Calculated properties

Crystal; Space group; Case; Theory; Calculated band gap [eV]
tetragonal Cd2HgS2Te(100) slab; I-4m2; 4.3 Å thick; r2SCAN; 1.47